DFT results

Sc3TaO7 (C2221), -2% biaxial strain in the (001) plane | PBE | mean electron effective mass: 1.40 m_e
ordered Hf0.25Ti0.75O2 (#12), -1.6% [001] uniaxial strain | HSE06+D3(BJ)-ATM | theoretical smallest direct gap: 3.425 eV
LuCo3B2 (#191), keeping the ScCo3B2 lattice | PBE | density of states within about 0.2 eV of the Fermi level: 0.548 states/eV per atom | largest spin moment on one atom: 0.000 μB
VNbO4 (#47), biaxially strained by +1% in the (001) plane | PBE | lattice constant a: 3.006 Å | lattice constant b: 6.757 Å | lattice constant c: 6.698 Å | density: 5.074 g/cm³ | mean distance to the nearest neighbour: 2.001 Å | shortest distance from O to its first shell of neighbours: 1.989 Å